Formula  Space group  System  Theory  Vacuum work function [eV]
TaHfB4(11-20) surface  P6/mmm  6.2 Å film  GGA-PBEsol  4.79
Ni4Cr(110) surface  I4/m  7.8 Å film  GGA-PBEsol  4.62